DFT results

Task: estimate the r2SCAN+rVV10 result for N-doped tetragonal (P42/nmc) HfO₂ with N on 6.25% of anion sites and charge-compensating O vacancies on 3.12% of O sites (variable-cell relaxation to zero stress, Hf₃₂O₅₈N₄ supercell) (remark: this method missed its lab check; the tetragonal cell is distorted, and is tetragonal only on average).
Answer: energy relative to the polar orthorhombic Pca2_1 phase 19.9 meV per formula unit

Task: estimate the DFT (PBEsol) result for antipolar orthorhombic Hf₀.₅Zr₀.₅O₂ (Pbca) with 6.25% of the cations replaced by Ga and 3.12% of the anions by F (stress-free, Hf₁₅Zr₁₅Ga₂O₆₂F₂ SQS supercell, one configuration) (remark: not checked against measurements).
Answer: energy relative to the polar orthorhombic Pca2_1 phase -1.0 meV per formula unit

Q: What does r2SCAN+rVV10 give for centrosymmetric orthorhombic Hf₀.₂₅Zr₀.₇₅O₂ (Pbcn) (stress-free, Zr₂₄Hf₈O₆₄ SQS supercell, one configuration) (remark: not checked against measurements)?
A: The energy relative to the polar orthorhombic Pca2_1 phase is 98.7 meV per formula unit.

Task: estimate the DFT (LDA) result for Er:HfO₂ in the antipolar Pbca phase, 12.5 cation% Er, with compensating V_O on 3.12% of O sites (stress-free, Hf₂₈Er₄O₆₂ SQS supercell, one configuration) (remark: not checked against measurements).
Answer: energy relative to the polar orthorhombic Pca2_1 phase -3.0 meV per formula unit

Q: What does DFT (LDA) give for monoclinic (P21/c) HfO2 with Ce on 3.12% of the cation sites (stress-free, one quasi-random Hf31CeO64 cell) (remark: not checked against measurements)?
A: The energy relative to the polar orthorhombic Pca2_1 phase is -41.5 meV per formula unit.

Q: What does HSE06 on r2SCAN+rVV10 geometries give for tetragonal (P42/nmc) HfO₂ doped with 12.5 at.% Sn (cation basis) (stress-free, Hf₂₈Sn₄O₆₄ SQS supercell, one configuration) (remark: the same calculation in r2SCAN+rVV10 missed its lab check; the tetragonal cell is distorted, and is tetragonal only on average)?
A: The energy relative to the polar orthorhombic Pca2_1 phase is 49.8 meV per formula unit.

Q: What does DFT (LDA) give for antipolar orthorhombic ZrO₂ (Pbca) with 12.5% of the cations replaced by Ta and 6.25% of the anions by N (stress-free, Zr₂₈Ta₄O₆₀N₄ SQS supercell, one configuration) (remark: not checked against measurements)?
A: The energy relative to the polar orthorhombic Pca2_1 phase is -7.6 meV per formula unit.

Task: estimate the DFT (LDA) result for tetragonal (P42/nmc) Hf0.5Zr0.5O2 with Gd on 12.5% of the cation sites, Ti on 6.25% of the cation sites and compensating vacancies on 3.12% of the O sites (stress-free, one quasi-random Hf13Zr13Gd4Ti2O62 cell) (remark: the same calculation in r2SCAN+rVV10 missed its lab check; the polar phase is strongly distorted; the tetragonal cell is distorted, and is tetragonal only on average).
Answer: energy relative to the polar orthorhombic Pca2_1 phase -28.4 meV per formula unit

Task: estimate the HSE06 on r2SCAN+rVV10 geometries result for antipolar orthorhombic (Pbca) HfO2 with In on 18.8% of the cation sites and compensating vacancies on 4.69% of the O sites (stress-free, one quasi-random Hf26In6O61 cell) (remark: not checked against measurements).
Answer: energy relative to the polar orthorhombic Pca2_1 phase 0.7 meV per formula unit

Task: estimate the DFT (r2SCAN) result for scandium and tantalum co-doped tetragonal-phase ZrO₂ (P42/nmc), at 6.25% and 6.25% of cation sites, respectively (stress-free, Zr₂₈Sc₂Ta₂O₆₄ SQS supercell, one configuration) (remark: the same calculation in r2SCAN+rVV10 missed its lab check).
Answer: energy relative to the polar orthorhombic Pca2_1 phase 35.0 meV per formula unit

Task: estimate the DFT (r2SCAN) result for yttrium and niobium co-doped tetragonal-phase HfO₂ (P42/nmc), at 6.25% and 6.25% of cation sites, respectively (stress-free, Hf₂₈Y₂Nb₂O₆₄ SQS supercell, one configuration) (remark: the same calculation in r2SCAN+rVV10 missed its lab check).
Answer: energy relative to the polar orthorhombic Pca2_1 phase 50.4 meV per formula unit

Q: What does HSE06 on r2SCAN+rVV10 geometries give for nonpolar orthorhombic Pbcn Hf₀.₅Zr₀.₅O₂ co-doped with 3.12% Gd on the cation sublattice and 1.56% F on the anion sublattice (stress-free, Zr₁₆Hf₁₅GdO₆₃F SQS supercell, one configuration) (remark: not checked against measurements)?
A: The energy relative to the polar orthorhombic Pca2_1 phase is 28.0 meV per formula unit.

Task: estimate the DFT (PBEsol) result for La-doped monoclinic ZrO₂ (P21/c) with La on 12.5% of cation sites and charge-compensating vacancies on 3.12% of O sites (stress-free, Zr₂₈La₄O₆₂ SQS supercell, one configuration) (remark: not checked against measurements; the polar phase is strongly distorted).
Answer: energy relative to the polar orthorhombic Pca2_1 phase -6.7 meV per formula unit

Q: What does DFT (PBEsol) give for gadolinium- and tantalum-codoped Hf₀.₅Zr₀.₅O₂, space group Pbcn (No. 60), cation-site fractions 6.25% Gd and 6.25% Ta (stress-free, Hf₁₄Zr₁₄Gd₂Ta₂O₆₄ SQS supercell, one configuration) (remark: not checked against measurements)?
A: The energy relative to the polar orthorhombic Pca2_1 phase is 77.3 meV per formula unit.

Task: estimate the DFT (PBEsol) result for In:HfO₂ in the antipolar Pbca phase, 6.25 cation% In, with compensating V_O on 1.56% of O sites (stress-free, Hf₃₀In₂O₆₃ SQS supercell, one configuration) (remark: not checked against measurements).
Answer: energy relative to the polar orthorhombic Pca2_1 phase -11.3 meV per formula unit

Q: What does DFT (LDA) give for monoclinic (P21/c) ZrO2 with Sc on 6.25% of the cation sites and compensating vacancies on 1.56% of the O sites (stress-free, one quasi-random Zr30Sc2O63 cell) (remark: not checked against measurements)?
A: The energy relative to the polar orthorhombic Pca2_1 phase is -39.4 meV per formula unit.

Task: estimate the r2SCAN+rVV10 result for gadolinium- and tantalum-codoped HfO₂, space group Pbcn (No. 60), cation-site fractions 3.12% Gd and 3.12% Ta (stress-free, Hf₃₀GdTaO₆₄ SQS supercell, one configuration) (remark: not checked against measurements).
Answer: energy relative to the polar orthorhombic Pca2_1 phase 62.0 meV per formula unit

Task: estimate the DFT (r2SCAN) result for gadolinium and niobium co-doped tetragonal-phase HfO₂ (P42/nmc), at 3.12% and 3.12% of cation sites, respectively (stress-free, Hf₃₀GdNbO₆₄ SQS supercell, one configuration) (remark: the same calculation in r2SCAN+rVV10 missed its lab check).
Answer: energy relative to the polar orthorhombic Pca2_1 phase 68.1 meV per formula unit

Task: estimate the DFT (r2SCAN) result for antipolar orthorhombic (Pbca) ZrO2 with La on 12.5% of the cation sites and compensating vacancies on 3.12% of the O sites, with the dopants filling adjacent cation planes in turn, normal to the polar phase's a axis (variable-cell relaxation to zero stress, Zr₂₈La₄O₆₂ supercell) (remark: not checked against measurements; a more distorted form of the stress-free polar phase is lower).
Answer: energy relative to the polar orthorhombic Pca2_1 phase -16.4 meV per formula unit

Q: What does HSE06 on r2SCAN+rVV10 geometries give for monoclinic Hf₀.₅Zr₀.₅O₂ (P21/c) alloyed with Te at 12.5% of the metal sites (stress-free, Hf₁₄Zr₁₄Te₄O₆₄ SQS supercell, one configuration) (remark: not checked against measurements)?
A: The energy relative to the polar orthorhombic Pca2_1 phase is -70.1 meV per formula unit.

Task: estimate the DFT (PBEsol) result for Pbca-phase ZrO₂:Y (Y on 6.25% of cation sites) with compensating vacancies on 1.56% and further uncompensated vacancies on 1.56% of O sites (stress-free, Zr₃₀Y₂O₆₂ SQS supercell, one configuration) (remark: not checked against measurements).
Answer: energy relative to the polar orthorhombic Pca2_1 phase -6.6 meV per formula unit

Task: estimate the HSE06 on r2SCAN+rVV10 geometries result for P42/nmc-phase HfO₂ whose cation sites are 12.5% B and whose O sites are 3.12% vacant, the vacancies compensating the dopant (stress-free, Hf₂₈B₄O₆₂ SQS supercell, one configuration) (remark: the same calculation in r2SCAN+rVV10 missed its lab check; the tetragonal cell is distorted, and is tetragonal only on average).
Answer: energy relative to the polar orthorhombic Pca2_1 phase 90.6 meV per formula unit

Q: What does DFT (PBEsol) give for monoclinic (P21/c) HfO2 with Y on 12.5% of the cation sites, Ge on 6.25% of the cation sites and compensating vacancies on 3.12% of the O sites (stress-free, one quasi-random Hf26Y4Ge2O62 cell) (remark: not checked against measurements)?
A: The energy relative to the polar orthorhombic Pca2_1 phase is -36.5 meV per formula unit.

Task: estimate the DFT (PBEsol) result for non-polar orthorhombic (Pbcn) HfO2 with Al on 12.5% of the cation sites and compensating vacancies on 3.12% of the O sites, with the dopants clustered on neighbouring sites (variable-cell relaxation to zero stress, Hf₂₈Al₄O₆₂ supercell) (remark: not checked against measurements).
Answer: energy relative to the polar orthorhombic Pca2_1 phase 37.0 meV per formula unit

Q: What does HSE06 on r2SCAN+rVV10 geometries give for Cr:ZrO₂ in the antipolar Pbca phase, 12.5 cation% Cr, with compensating V_O on 3.12% of O sites (stress-free, Zr₂₈Cr₄O₆₂ SQS supercell, one configuration) (remark: not checked against measurements)?
A: The energy relative to the polar orthorhombic Pca2_1 phase is 5.7 meV per formula unit.

Task: estimate the DFT (PBEsol) result for antipolar orthorhombic (Pbca) Hf0.5Zr0.5O2 with Zn on 6.25% of the cation sites and compensating vacancies on 3.12% of the O sites (stress-free, one quasi-random Hf15Zr15Zn2O62 cell) (remark: not checked against measurements).
Answer: energy relative to the polar orthorhombic Pca2_1 phase -8.0 meV per formula unit

Q: What does HSE06 on r2SCAN+rVV10 geometries give for antipolar orthorhombic Hf₀.₅Zr₀.₅O₂ (Pbca) with 12.5% of the cations replaced by La and 6.25% of the anions by F (stress-free, Hf₁₄Zr₁₄La₄O₆₀F₄ SQS supercell, one configuration) (remark: not checked against measurements)?
A: The energy relative to the polar orthorhombic Pca2_1 phase is 0.9 meV per formula unit.

Task: estimate the HSE06 on r2SCAN+rVV10 geometries result for Sr-doped monoclinic HfO₂ (P21/c) with Sr on 9.38% of cation sites and charge-compensating vacancies on 4.69% of O sites (stress-free, Hf₂₉Sr₃O₆₁ SQS supercell, one configuration) (remark: not checked against measurements; the polar phase is strongly distorted).
Answer: energy relative to the polar orthorhombic Pca2_1 phase -69.1 meV per formula unit

Q: What does HSE06 on r2SCAN+rVV10 geometries give for monoclinic (P21/c) HfO2 with In on 6.25% of the cation sites and Nb on 6.25% of the cation sites (stress-free, one quasi-random Hf28In2Nb2O64 cell) (remark: not checked against measurements)?
A: The energy relative to the polar orthorhombic Pca2_1 phase is -61.4 meV per formula unit.

Q: What does r2SCAN+rVV10 give for indium and tantalum co-doped Hf₀.₅Zr₀.₅O₂, antipolar orthorhombic phase (Pbca), at 12.5% and 12.5% of cation sites, respectively (stress-free, Hf₁₂Zr₁₂In₄Ta₄O₆₄ SQS supercell, one configuration) (remark: not checked against measurements)?
A: The energy relative to the polar orthorhombic Pca2_1 phase is -15.7 meV per formula unit.

Task: estimate the HSE06 on r2SCAN+rVV10 geometries result for antipolar orthorhombic (Pbca) HfO2 with Ca on 6.25% of the cation sites and Mo on 6.25% of the cation sites (stress-free, one quasi-random Hf28Ca2Mo2O64 cell) (remark: not checked against measurements).
Answer: energy relative to the polar orthorhombic Pca2_1 phase -7.0 meV per formula unit

Task: estimate the DFT (PBEsol) result for P42/nmc-phase ZrO₂ whose cation sites are 6.25% Sr and whose O sites are 3.12% vacant, the vacancies compensating the dopant (stress-free, Zr₃₀Sr₂O₆₂ SQS supercell, one configuration) (remark: the same calculation in r2SCAN+rVV10 missed its lab check).
Answer: energy relative to the polar orthorhombic Pca2_1 phase -14.3 meV per formula unit